Computed values

According to PBEsol, Sn_3 on TiN(111):NH, with NH in all sites of the next N layer (lowest-energy structure found, unreacted with the surface) (remark: the same calculation in r2SCAN+rVV10 missed its lab check; an idealized termination) has an energy per atom to break the cluster up completely into isolated adatoms on the surface of -0.52 eV and a detachment energy of one atom to an isolated adatom of -1.01 eV. At the r2SCAN+rVV10 level, Nb ad-cluster of 2 atoms on Si(111) with full H termination, one H to each top Si atom (lowest-energy configuration found, surface reaction allowed) (remark: this method missed its lab check; it reacts with the surface, and a lower structure may well be missing) shows an energy per atom to break the cluster up completely into isolated adatoms on the surface of 0.92 eV, an energy per atom relative to the bulk metal of 2.45 eV and a per-atom atomisation energy of the adsorbed cluster into gas-phase atoms, leaving the clean slab of 4.31 eV.